Simulation summary

Compound; Functional; Remark; Shortest interatomic distance to Ru at the top of the lowest hopping barrier [Å]; Δz from the clean surface's topmost atom, at the saddle point of the hop with the lowest activation energy [Å]; net atomic charge from Bader analysis at the saddle of the easiest hop [e]; abs(μ_spin) on the adatom (Hirshfeld, easiest-hop saddle) [Bohr magnetons]
isolated Mo adatom on Mo-doped Ru(0001) (25% substitution in the first layer); r²SCAN+rVV10; the added element's arrangement is assumed; 2.24; 1.80; 0.32; 0.00